First-principles data

* gas-phase dissociative ionization e⁻ + Si(NH2)(NMe2)2 → Si(NH2)(NMe2) + NMe2⁺ (rearranged) + 2 e⁻: B2GP-PLYP-D3(BJ)//ωB97X-D3(BJ) (remark: not checked against measurements) thermochemical onset at 0 K 7.60 eV